CuLi₃At₄ (I-42m, tetragonal) by r2SCAN+rVV10 → theoretical lowest direct bandgap 2.34 eV, theoretical E_gap with SO coupling 1.84 eV, theoretical minimum vertical band gap in the presence of SOC 1.84 eV